{"formula": "n-decane (C10H22)", "case": "at 1 GPa", "xc": "HSE06+BSE", "ground-state direct-exciton binding energy [eV]": 1.592, "first bright exciton energy EX [eV]": 7.080, "refractive index at λ = 589 nm from the Bethe–Salpeter equation": 1.732}
{"formula": "YAlCl6", "sg": "C2", "case": "-1% biaxial strain in the (001) plane", "xc": "HSE06+BSE", "ground-state direct-exciton binding energy [eV]": 1.403, "first bright exciton energy EX [eV]": 4.800, "refractive index at λ = 589 nm from the Bethe–Salpeter equation": 1.896}
{"formula": "CaSbAsO6", "sg": "No. 149", "xc": "HSE06+BSE", "ground-state direct-exciton binding energy [eV]": 0.872, "first bright exciton energy EX [eV]": 4.534, "refractive index at λ = 589 nm from the Bethe–Salpeter equation": 1.872}
{"formula": "C2H3AuClN", "sg": "No. 11", "case": "at 1 GPa", "xc": "G0W0+BSE", "ground-state direct-exciton binding energy [eV]": 1.014, "first bright exciton energy EX [eV]": 4.512, "refractive index at λ = 589 nm from the Bethe–Salpeter equation": 1.954}